Computed values

Task: estimate the optB88-vdW//r2SCAN+rVV10 result for H2O adsorbed on a full inhibitor layer of HCOOH (bound by HCOOH + OH* → CHO2* + H2O; 4.1 per nm²) on amorphous SiO2 with 4.1 OH/nm² (1.45 nm² cell) (remark: r2SCAN+rVV10 missed its lab check on layers' densities and losses; one patch of a glass that a learned potential made; the reference surface relaxed to a lower form; the slab has a lower form).
Answer: non-dissociative adsorption energy (negative if bound) -0.58 eV

Task: estimate the r²SCAN result for an O atom (bonded to 3 In; 3.14 Å from the defect) at an O vacancy holding one H (charge -1; as H on metal; the missing O was bonded to 1 In, 1 Ga and 2 Zn; nearest metals Zn at 1.6 Å, In at 2.0 Å, In at 2.2 Å, Zn at 2.3 Å and Ga at 3.0 Å) in amorphous In-Ga-Zn oxide (In:Ga:Zn = 4:2:3) (remark: not checked against measurements; a learned potential made the glass; it may ionize in a larger cell; metals trap two of the electrons, and in HSE06 such forms are almost never as stable as charge +1; without the cell's charged background, about 0.2 eV higher per unit of positive charge; with the core hole its sign may differ).
Answer: initial-state contribution to the O 1s binding energy shift from the average over O atoms in the defect-free film -0.26 eV and initial-state chemical shift of the O 1s XPS binding energy from the same atom's defect-free value 0.07 eV

Q: What does PBEsol with a finer k-mesh on r2SCAN+rVV10 geometries give for a shorted capacitor of polar (Pca21) Hf0.5Zr0.5O2 (111) between Ru(0001) electrodes (6 cation planes thick, ordered alloy, hcp Ru strained to fit the film, abrupt single-domain model, polarization counted from cubic fluorite, polarized from bottom to top, with one O vacancy just under cation plane 3 from the bottom (by its place in the cubic fluorite), on a site that is threefold in the bulk, one per 45 Å², neutral cell) (remark: not checked against measurements; includes a change in the film far from the defect)?
A: The formation energy of a vacancy with respect to O2 at 0 K, without correction is 6.00 eV.

Q: What does HSE give for interstitial N in wurtzite GaN in P63mc (in its lowest form at each charge) (remark: not checked against measurements)?
A: The transition level ε(+/0) measured from the VBM is 1.98 eV, the dε(+1/0)/dP, referenced to the VBM is -6 meV/GPa and the pressure derivative of the (+1/0) level depth below the conduction-band minimum is 44 meV/GPa.

Task: estimate the HSE06+D3(BJ)//r2SCAN+rVV10 result for a single Rh adatom on β-Si3N4(0001) with 6.0 Si-H and 6.0 NH per nm² (including any reaction with the surface) (remark: the same calculation in r2SCAN+rVV10 missed its lab check; it reacts with the surface, and a lower structure may well be missing).
Answer: E_bind vs. free atom (> 0 if bound) 2.84 eV

Task: estimate the r2SCAN+rVV10 result for ZrO2:Gd (Pca2₁, 6.25% cation-site substitution, 1.56% of O sites vacant for charge balance) ((111) film at +2% biaxial strain, one quasi-random Zr30Gd2O63 cell, single domain, axis 1 the long one and 3 along the polarization as counted from fluorite) (remark: not checked against measurements).
Answer: elastic stiffness constant C11 289 GPa, elastic stiffness constant C22 364 GPa, elastic stiffness constant C33 368 GPa, elastic stiffness constant C23 118 GPa, elastic stiffness constant C13 84 GPa and elastic stiffness constant C12 110 GPa

Task: estimate the rev-vdW-DF2 result for a 3-atom Ag cluster on bare Si(100), with buckled dimers (p(2×2)) (lowest form found, unreacted with the surface) (remark: the same calculation in r2SCAN+rVV10 missed its lab check; may include a change of the surface itself).
Answer: average adatom–adatom binding energy per atom of the cluster, isolated-adatom reference (positive = attractive) 0.08 eV, reaction energy for cluster(N) → cluster(N−1) + isolated adatom, all adsorbed 0.07 eV, formation energy per atom with respect to bulk metal 0.29 eV and binding energy per atom relative to free atoms (positive = bound) 2.47 eV

Q: What does ωB97M-V/SMD//B3LYP-D4 give for Si–O bond cleavage in Si(OH)3-OSiH3 (a cluster model of SiO2) by aqueous F⁻ in the presence of NH4⁺ (3 further explicit waters, etchant at 1 mol/L, its parts already together, associative path) (remark: this method missed its lab check)?
A: The relative Gibbs energy of the pre-reactive complex (25 °C, separated reactants as zero) is 8.9 kJ mol⁻¹, the ΔG of TS1 for Si-F bond formation at 25 °C with respect to the separate reactants is 35.7 kJ mol⁻¹, the free energy ΔG of the reaction intermediate referenced to infinitely separated reactants (adduct, 25 °C) is 17.3 kJ mol⁻¹, the G_rel(TS2) at 25 °C (Si–O bond rupture, isolated reactants = 0) is 59.9 kJ mol⁻¹ and the Gibbs free energy change from the separated reactants to the product complex at 25 °C is 31.4 kJ mol⁻¹.

Q: What does r²SCAN give for a substrate-free layer, 1.78 nm thick, parallel to the (110) plane of Mo in #229 (8 atomic layers, with 7.1 N atoms/nm² adsorbed in an ordered layer on the top face, 300 K, current along [1-1-1], by projection on atomic spheres)?
A: The fraction of the ballistic conductance carried by the adsorbed N atoms is 1.1 %, the fraction of the ballistic conductance carried by layer 1 from the top is 14.1 %, the fraction of the ballistic conductance carried by layer 2 from the top is 9.6 %, the fraction of the ballistic conductance carried by layer 3 from the top is 9.6 %, the fraction of the ballistic conductance carried by layer 4 from the top is 10.5 % and the fraction of the ballistic conductance carried by layer 5 from the top is 11.4 %.

Task: estimate the scalar-relativistic CCSD(T) result for an isolated system of one neutral rhodium atom and one neutral gold atom (lowest electronic state found, classical scattering by the repulsive part of the potential, by centre-of-mass energy) (remark: not checked against measurements).
Answer: σ_m at 100 eV 5.33 Å²

Task: estimate the HSE06 on r2SCAN geometries result for an O atom (neighbours In at 2.03 Å (which has 5 O), In at 2.07 Å (6 O), In at 2.14 Å (6 O); 3.11 Å from the defect) at an O vacancy holding one H (charge +1; as H on metal; the missing O was bonded to 3 In and 1 Zn; nearest metals In at 2.0 Å, In at 2.3 Å, In at 2.5 Å, Zn at 2.6 Å and Zn at 2.6 Å) in indium zinc oxide (amorphous, 1 In per 1 Zn) (remark: such values missed their lab check; a learned potential made the glass).
Answer: oxygen-17 quadrupolar coupling C_Q 5.63 MHz and EFG asymmetry parameter η 0.53

Q: What does r2SCAN + a Boltzmann size-effect model give for LiRhAl2 in #225 ((110) top surface, current along [1-10], single crystal with fully diffuse surfaces) (remark: not checked against measurements; its bulk resistivity comes from a calculation that missed its lab check)?
A: The electrical resistivity as a 5 nm thin film at 295 K is 14.6 μΩ cm, the electrical resistivity as a 10 nm thin film at 295 K is 11.7 μΩ cm and the electrical resistivity as a 20 nm thin film at 295 K is 10.1 μΩ cm.